Calculations on Zr diffusion in bulk Cu with GGA-PBEsol (remark: the same calculation in r2SCAN missed its lab check) yield an energy of the substitutional Zr above the most stable state of Zr there of 0.00 eV and an energy of the pair of substitutional Zr and a vacancy on Cu sites above the most stable state of Zr there of 0.96 eV.

Calculations on Zr diffusion along the Σ5 (210)[001] symmetric tilt grain boundary in fcc Rh with r²SCAN (remark: this method missed its lab check) yield an energy of the substitutional Zr above the most stable state of Zr there of 0.00 eV, an energy of the pair of substitutional Zr and a vacancy on Rh sites above the most stable state of Zr there of 0.16 eV and an energy of the Zr interstitial or interstitialcy above the most stable state of Zr there of 1.01 eV.

Calculations on Zr diffusion along the coincidence interface of Cu(111) with N-terminated WC-type TaN(0001) (matched at 4:3 surface cells, rotated by 30°, TaN strained by -0.6% and -0.6%) with RPBE (remark: the same calculation in r2SCAN missed its lab check; an idealized interface) yield an energy of the substitutional Zr above the most stable state of Zr there of 0.08 eV and an energy of the pair of substitutional Zr and a vacancy on Cu sites above the most stable state of Zr there of 0.00 eV.

With GGA-PBEsol, we obtain for lateral Zr diffusion within the coincidence-lattice interface of Cu(111) on N-terminated TiN(111) (lattices matched 4:3 by surface cells, in-plane rotation 30°, TiN lattice strained to fit by -2.4% and -2.4%) (remark: the same calculation in r2SCAN missed its lab check; an idealized interface) an energy of the substitutional Zr above the most stable state of Zr there of 0.01 eV and an energy of the pair of substitutional Zr and a vacancy on Cu sites above the most stable state of Zr there of 0.00 eV.